AgCu2AsTe3S in Cm; r2SCAN meta-GGA; E$_{form}$ -0.09 eV/atom
Mo$_4$Ta$_3$V$_2$ in P$\bar{3}$m1, trigonal; MACE-MPA-0 (machine-learned potential); E$_{form}$ -0.10 eV/atom
Li$_2$O$_6$SSi in R3, rhombohedral; MS2; E$_{form}$ -1.82 eV/atom
CuMoF6 in P-3; DFT (PBEsol); E$_{form}$ -1.90 eV/atom
Ni2Fe2Co2Pd in Pm, Pm order with 46% unlike pairs; HSE06 hybrid DFT (remark: doubtful: it includes the strain energy of another functional's geometry); E$_{form}$ -0.08 eV/atom
ordered VS$_{0.5}$Te$_{0.75}$Se$_{0.75}$ in Pm, monoclinic; rVV10; E$_{form}$ -0.57 eV/atom
MoRu5 in Cmmm; r2SCAN meta-GGA; E$_{form}$ 0.07 eV/atom
As$_2$Ba$_3$S$_8$ in P$\bar{3}$m1, trigonal; r2SCAN meta-GGA; E$_{form}$ -1.31 eV/atom
Ga$_2$MgPt$_4$Sc in Amm2, orthorhombic; PET-OMAD-S (machine-learned potential); E$_{form}$ -0.85 eV/atom
PtSi$_2$Ti in Pmmm, orthorhombic; PET-OMat-S (machine-learned potential) (remark: doubtful: it relaxed to a cell whose proportions differ from the given one's by over 8%); E$_{form}$ -0.57 eV/atom
Co$_3$Ga$_4$Pt in R3, rhombohedral; r2SCAN meta-GGA; E$_{form}$ -0.29 eV/atom
Pd4Au5 in C2/m; DFT (PBEsol); E$_{form}$ -0.07 eV/atom
Sn3CoNi12 in P4/mmm; optPBE-vdW (remark: doubtful: it includes the strain energy of another functional's geometry); E$_{form}$ -0.08 eV/atom
Ca$_4$Cu$_3$Zn in Pmm2, orthorhombic; AM05; E$_{form}$ -0.02 eV/atom
ScSe$_4$Tl$_2$Y in P$\bar{1}$, triclinic, ordered, space group P$\bar{1}$; DFT (PBEsol); E$_{form}$ -1.30 eV/atom
BaFeO$_6$Pt in P$\bar{3}$1c, trigonal; r2SCAN meta-GGA; E$_{form}$ -1.43 eV/atom